Simulation summary

When the band of the Si-O stretch of O bonded to Hf and Si (mixed with the symmetric Hf-O stretch of O bonded to Hf and Si; motion of the slab's own bonds; the higher in wavenumber of 2 such; one mode per cell) at the reacting site after the step (O)2HfCl2* + H2O → (O)2HfCl(OH)* + HCl (earlier: HfCl4 binds at O-H and loses Cl as HCl, then the grafted group loses Cl as HCl to another O-H) on amorphous SiO2 surface model (OH coverage = 4.1 nm⁻²) (cell area 1.5 nm²) is calculated with r2SCAN+rVV10 (remark: not checked against measurements; one small patch, and a learned potential made the glass; the product may have lower forms), the infrared intensity (per cell, field normal to the surface) is 320 km/mol. We ran r2SCAN+rVV10 on the band of the C-O stretch of CO bonded to Ru (the lower in wavenumber of 2 such; one mode per cell) at the reacting site after the step Ru(dmbd)(CO)3 → Ru(dmbd)(CO)2* + CO (dmbd = 2,3-dimethylbutadiene) on β-Si3N4(0001) surface terminated with 6.0 NH2 and 6.0 NH per nm² (cell area 1.5 nm²) (remark: not checked against measurements; the product may have lower forms) and found that its infrared intensity (per cell, field normal to the surface) is 0.1 km/mol. We ran DFT-PBEsol on the band of the rock of SiH3 bonded to Si (mixed with the motion of the slab's own bonds; Si-Cl stretch of Cl bonded to Si; 2 modes per cell) at the reacting site after the step SiH3Cl(g) → SiH3* + Cl* (at the two atoms of one dimer (bare Si and bare Si)) on Si(001)-2×1 with adsorbed H on all spectator sites (cell area 2.4 nm²) (remark: not checked against measurements; the product may have lower forms; rough, from few k-points) and found that its infrared intensity (per cell, summed over both in-plane directions) is 29 km/mol.